Computed values

1. MgSc3GeN5 (space group P2/m): r2SCAN magnetic moment 0.00 μB/atom
2. Nb2TiMg (space group P-3m1): r2SCAN (remark: the magnetic order is undecided) magnetic moment 0.00 μB/atom
3. Hg2Ag3LiGe2Te8 (space group P-4): r²SCAN+rVV10 magnetic moment 0.00 μB/atom
4. AlSbSiO6 (space group P212121): r²SCAN+rVV10 magnetic moment 0.00 μB/atom